- second transition state (TS2) for breaking the Si-N bond of the Si3N4 model cluster Si(NHSiH3)2(NH2)-NH2 with HF2⁻(aq), 3 further explicit waters, etchant at 1 mol/L, associative path; at this point: Si-N breaks: B3LYP-D4/C-PCM Si–N(leaving group) distance 2.721 Å, magnitude of the imaginary frequency ν‡ 101 cm-1
- first transition state in the aqueous cleavage of the Si-N bond of Si(NH2)3-NHSiH3 (a cluster model of silicon nitride) by water (helped by F⁻), 3 further explicit waters, etchant at 1 mol/L, associative path; at this point: Si-O forms and 2 H transfers: B3LYP-D4/C-PCM Si–N(leaving group) distance 1.753 Å, magnitude of the imaginary frequency ν‡ 1047 cm-1, bond-forming Si–O distance 1.874 Å, angle θ between the incipient bond and the bond to the leaving group (LG) 89 deg